DFT results

According to r²SCAN+rVV10, BaGa2SiSe6 [P1] (at 600 K) has a frequency ω at which the normalized cumulative κ_L reaches 50% of 30 1/cm and a frequency ω at which the normalized cumulative κ_L reaches 90% of 105 1/cm.